With r²SCAN, we obtain for an O atom (bonded to 3 In; 2.68 Å from the defect) at an O vacancy holding two H (charge 0; as two H on metals; the missing O was bonded to 4 In; nearest metals In at 2.1 Å, In at 2.2 Å, In at 2.3 Å, In at 2.3 Å and In at 3.4 Å) in amorphous In-Ga-Zn-O (In:Ga:Zn = 10:1:1) (remark: such values missed their lab check; a learned potential made the glass; the sign means little, as η is near 1) an electric quadrupole coupling constant C_Q of the O-17 nucleus of -4.50 MHz and a quadrupolar asymmetry of 0.99.
Calculations on the reaction Si-H* + Si2Cl6 → Si-Si(SiCl3)Cl2* + HCl on H-terminated Si(100)-(2×1), one H per surface dimer atom (lateral cell area 1.18 nm², under 10 Pa of gas) with transition-state theory on HSE06-D3(BJ)//r2SCAN+rVV10 (remark: r2SCAN+rVV10 missed its lab check on sticking probabilities; with estimated vibrations) yield a log10(net TOF / s⁻¹) at 150 °C, without competing reactions of -14.9, a log10(net TOF / s⁻¹) at 250 °C, without competing reactions of -12.2, a log10(net TOF / s⁻¹) at 350 °C, without competing reactions of -10.3 and a log10(net TOF / s⁻¹) at 450 °C, without competing reactions of -8.9.
Calculations on a Zn atom (neighbours O at 1.95, 1.97, 1.98 and 2.00 Å; nearest metal Zn at 2.64 Å) in amorphous In-Ga-Zn-O (In:Ga:Zn = 1:1:2) (defect-free, melt-quenched sample 6) with r²SCAN (remark: not checked against measurements; a learned potential made the glass) yield an initial-state contribution to the Zn 1s binding energy shift from the average over Zn atoms in the defect-free film of -0.32 eV.
Calculations on the gas-phase dissociative electron attachment e⁻ + PHEt → PH⁻ + C2H5 with ωB97M-V//ωB97X-D3(BJ) (remark: not checked against measurements) yield a thermochemical threshold at 0 K of 1.78 eV.
With HSE06 on r2SCAN+rVV10 geometries, we obtain for ZrO2 with the monoclinic P21/c structure, Lu acceptors on 6.25% of the cation sublattice, O-site vacancies (1.56%) providing charge compensation (in-plane lattice fixed to the polar phase's (111) plane at +2% biaxial strain, most stable orientation of this phase, one Zr30Lu2O63 special quasirandom structure) (remark: not checked against measurements) a computed energy band gap (counting any defect levels) of 5.06 eV.
With PBEsol + Boltzmann transport with a constant mean free path, we obtain for antiperovskite Y3SnC (r2SCAN lattice parameters and atomic positions) (remark: the same calculation in r2SCAN missed its lab check) a n_H(295 K) from the magnitude of the mean Hall coefficient of 0.998 ×10²² cm⁻³ and a 295 K Hall mobility per nm of MFP of 2.71 cm²/Vs.
Calculations on one N atom replacing one O atom in amorphous In-Ga oxide (In:Ga atomic ratio 2:1) (charge -1, as a nitride ion, with N bonded to Ga at 1.86 Å, Ga at 1.90 Å, In at 2.19 Å, In at 2.37 Å) with r²SCAN (remark: a learned potential made the glass) yield a highest harmonic vibrational frequency of the defect atoms (host fixed) of 779 cm-1 and an AIM charge q(N) of that atom of -1.57 e.
Calculations on the gas-phase dissociative electron attachment e⁻ + IrCl(CO) → IrCl⁻ + CO with CCSD(T)//ωB97X-D3(BJ) (remark: not checked against measurements; a ground state's spin is unsure) yield a thermochemical threshold at 0 K of 0.55 eV.
Calculations on free-standing monolayer 1T-PtS2 with HSE yield a computed E_gap of 2.69 eV.
Calculations on gaseous Ru(NH2)2 (name: diamidoruthenium) with B2GP-PLYP-D3(BJ)//ωB97X-D3(BJ) (remark: not checked against measurements; a ground state's spin is unsure; spin-contaminated) yield an E(neutral) − E(anion) with both at the neutral equilibrium geometry of 0.59 eV.
Calculations on the gas-phase dissociation RhH(PF3)⁺ → Rh(PF3)⁺ + H with ωB97M-V//ωB97X-D3(BJ) (remark: not checked against measurements; unsure, as CCSD(T) disagrees) yield a 0 K dissociation energy of 2.50 eV.
With rev-vdW-DF2, we obtain for CO on the (111) surface of rhodium precovered with 4.0 nitrogen atoms per nm² (1.01 nm² of surface per periodic cell) a shortest C-Rh distance (adsorbate C, surface Rh) of 1.84 Å and a length of the C–O bond in the adsorbed state of 1.15 Å.